| Formula | System | Theory | Remark | Highest harmonic vibrational frequency of H [1/cm] | Bader charge on H [e] |
|---|---|---|---|---|---|
| O vacancy holding one H in amorphous In-W oxide (In:W = 14:1) | q = -1, H–In = 1.80 and 2.02 Å, nearest O at 2.49 Å from H | r²SCAN | a learned potential made the glass; this method's wavenumbers just missed their lab check | 1537 | -0.39 |